{"formula": "Ga6P2NSb3", "sg": "P3m1", "xc": "HSE", "remark": "doubtful: it includes the strain energy of another functional's geometry", "enthalpy of formation [eV per atom]": -0.09}
{"formula": "LuInOSe2", "sg": "P4/nmm", "xc": "GGA-PBEsol", "enthalpy of formation [eV per atom]": -1.74}
{"formula": "C6H12N4O8Si", "sg": "P-1", "xc": "rVV10", "enthalpy of formation [eV per atom]": -0.40}
{"formula": "RbTlSc2S4", "sg": "P-6m2", "xc": "r²SCAN", "enthalpy of formation [eV per atom]": -1.80}
{"formula": "Ta3VC4", "sg": "Pm-3m", "xc": "r²SCAN", "enthalpy of formation [eV per atom]": -0.66}
{"formula": "Po3P2", "sg": "R-3m", "xc": "r2SCAN+D3(BJ)", "enthalpy of formation [eV per atom]": 0.27}
{"formula": "Au4AgGa", "sg": "Cmmm", "xc": "MACE-MPA-0 (machine-learned potential)", "enthalpy of formation [eV per atom]": -0.07}
{"formula": "CoIrAgAl3", "sg": "I4/mmm", "xc": "GGA-PBEsol", "enthalpy of formation [eV per atom]": -0.53}